{"compound": "(101) surface of α-cristobalite SiO₂ with 4.9 Q³ silanols/nm²", "system": "band of the antisymmetric Si-O stretch of O bonded to two Si (mixed with the rock of CH3 bonded to N; one mode per cell) at the reacting site after the step O-SiMe3* + SiH(NMe2)3 → O-SiH(NMe2)2* + SiMe3(NMe2) (earlier: SiMe3(NMe2) binds at O-H and loses NMe2 as HNMe2), 1.6 nm² surface cell", "method": "rev-vdW-DF2", "remark": "not checked against measurements; the product may have lower forms", "IR band intensity per simulation cell (electric field along the surface normal) [km/mol]": 100}